{"compound": "orthorhombic ordered Cd₀.₆Zn₀.₄S", "space_group": "Imm2", "system": "neutral cadmium vacancy (site 1 of 2), 30-atom supercell, referenced to the pure elements", "method": "PBEsol", "defect formation energy [eV]": 3.87}
{"compound": "monoclinic ordered Ga₀.₃₇₅Al₀.₆₂₅As", "space_group": "Pm", "system": "neutral arsenic on the gallium site (site 2 of 3), 64-atom supercell, referenced to the pure elements", "method": "LDA", "remark": "doubtful: it includes the strain energy of another functional's geometry", "defect formation energy [eV]": 2.00}
{"compound": "cubic Fe1 Ni1 O6 Sr2", "space_group": "Fm-3m", "system": "neutral oxygen vacancy, 40-atom supercell, referenced to the pure elements", "method": "PBEsol", "remark": "doubtful", "defect formation energy [eV]": 0.61}
{"compound": "copper iodide (CuI)", "system": "neutral iodine vacancy in a sheet, iodine-rich, 36 atoms/cell", "method": "PET-OMat-S (machine-learned potential)", "defect formation energy [eV]": 2.01}
{"compound": "tetragonal B2 Fe1 Nb2", "space_group": "P4/mbm", "system": "neutral iron on the niobium site, 30-atom supercell, referenced to the pure elements", "method": "MACE-MPA-0 (machine-learned potential)", "defect formation energy [eV]": 1.68}
{"compound": "orthorhombic Ge3 Sc1", "space_group": "Cmcm", "system": "neutral scandium vacancy, germanium-rich, 32 atoms/cell", "method": "PBEsol", "defect formation energy [eV]": 1.58}
{"compound": "monoclinic As3 Ga1 In6 P4", "space_group": "Cm", "system": "neutral interstitial hydrogen, 28-atom supercell, referenced to the pure elements", "method": "PET-OMat-S (machine-learned potential)", "defect formation energy [eV]": 0.72}
{"compound": "tetragonal Ru3 Si2 W1", "space_group": "P4/mmm", "system": "neutral tungsten vacancy, 24-atom supercell, referenced to the pure elements", "method": "rev-vdW-DF2", "remark": "doubtful: it includes the strain energy of another functional's geometry", "defect formation energy [eV]": 2.93}
{"compound": "trigonal Hf1 Se2 Te2 Zr1", "space_group": "P3m1", "system": "neutral zirconium vacancy (site 1 of 2), 48-atom supercell, referenced to the pure elements", "method": "SevenNet-0 (machine-learned potential)", "remark": "doubtful: it includes the strain energy of another functional's geometry", "defect formation energy [eV]": 3.65}
{"compound": "La2Cr2C3", "space_group": "C2/m", "system": "neutral N interstitial, 28-atom cell, from the pure elements", "method": "PBEsol", "defect formation energy [eV]": -0.91}
{"compound": "monoclinic B1 K3 P2", "space_group": "C2/c", "system": "neutral phosphorus vacancy, 24-atom supercell, referenced to the pure elements", "method": "r²SCAN", "defect formation energy [eV]": 3.79}
{"compound": "Pt4SSe4Te3", "space_group": "Cm", "system": "neutral S-on-Pt antisite (next to 5 Se and 1 Te), 24-atom cell, from the pure elements", "method": "r²SCAN+rVV10", "defect formation energy [eV]": 2.08}
{"compound": "tetragonal Al2 Au1 Ti3", "space_group": "P4/mmm", "system": "neutral aluminum on the gold site, 24-atom supercell, referenced to the pure elements", "method": "PBEsol", "defect formation energy [eV]": 0.01}
{"compound": "triclinic N6 Zn1", "space_group": "P1", "system": "neutral zinc vacancy, zinc-rich, 28 atoms/cell", "method": "MACE-MPA-0+D3(BJ) (machine-learned potential)", "defect formation energy [eV]": 2.04}
{"compound": "rhombohedral Al6 Ga1 N3 P4", "space_group": "R3m", "system": "neutral gallium on the aluminum site (site 5 of 6), 42-atom supercell, referenced to the pure elements", "method": "SCAN", "remark": "doubtful: it includes the strain energy of another functional's geometry", "defect formation energy [eV]": 0.57}
{"compound": "rhombohedral Ca2 Ga1 Pd3", "space_group": "R-3m", "system": "neutral palladium vacancy, 24-atom supercell, referenced to the pure elements", "method": "HSE06", "remark": "doubtful: it includes the strain energy of another functional's geometry", "defect formation energy [eV]": 2.26}
{"compound": "monoclinic ordered GaP₀.₈₇₅As₀.₁₂₅", "space_group": "Cm", "system": "neutral phosphorus vacancy (site 7 of 7), 32-atom supercell, referenced to the pure elements", "method": "PBEsol", "remark": "doubtful: it relaxed to a cell whose proportions differ from the given one's by over 8%", "defect formation energy [eV]": 3.28}
{"compound": "triclinic calcium carbonate (CaCO₃)", "space_group": "P-1", "system": "neutral carbon self-interstitial, 30-atom supercell, referenced to the pure elements", "method": "PBEsol", "defect formation energy [eV]": 4.10}
{"compound": "PdPt3Ge2", "space_group": "Pmc21", "system": "neutral Pt vacancy (site 1 of 3), 24-atom cell, from the pure elements", "method": "HSE06", "remark": "doubtful: it includes the strain energy of another functional's geometry", "defect formation energy [eV]": 1.17}
{"compound": "Ca3Pd2As4", "space_group": "C2/m", "system": "neutral As vacancy (next to 2 As and 1 Pd), 36-atom cell, from the pure elements", "method": "PBEsol", "defect formation energy [eV]": 1.11}
{"compound": "GaAl5P3Sb3", "space_group": "Pmm2", "system": "neutral P-on-Al antisite (next to 4 P), 24-atom cell, from the pure elements", "method": "LDA", "remark": "doubtful: it includes the strain energy of another functional's geometry", "defect formation energy [eV]": 2.68}
{"compound": "BaPtAuAs2", "space_group": "P4/nmm", "system": "neutral N interstitial, 30-atom cell, from the pure elements", "method": "PBEsol", "defect formation energy [eV]": 2.11}
{"compound": "cubic Cd1 Mn7 O12", "space_group": "Im-3", "system": "neutral cadmium on the manganese site (6-fold site), 40-atom supercell, referenced to the pure elements", "method": "HSE06", "remark": "doubtful: it includes the strain energy of another functional's geometry", "defect formation energy [eV]": 1.91}
{"compound": "tetragonal Al1 Nb1 Rh2", "space_group": "P4/mmm", "system": "neutral rhodium on the aluminum site, 32-atom supercell, referenced to the pure elements", "method": "r²SCAN+SOC", "defect formation energy [eV]": 3.53}